Calculated properties

- CdZn6S7 in R3m: Stillinger-Weber (force field) bulk modulus 77 GPa